In₂Al₂NAs₃ (Amm2, #38) | DFT-LDA | D(E) averaged from about 0.4 eV below to about 0.4 eV above EF 0.194 states/eV per atom
Pd₆Cu₂B (Fm3̄m, #225), Ag_Pd, sublattice concentration 1/24 | vdW-DF3-opt1 (remark: doubtful) | D(E) averaged from about 0.4 eV below to about 0.4 eV above EF 0.576 states/eV per atom
MoAl₁₂ (Im3̄, #204), Ti_Al, with 8.33% titanium | DFT (PBEsol) | D(E) averaged from about 0.4 eV below to about 0.4 eV above EF 0.508 states/eV per atom
Hf₃ZrC₂N₂ (R3m, #160) | GAM | D(E) averaged from about 0.4 eV below to about 0.4 eV above EF 0.233 states/eV per atom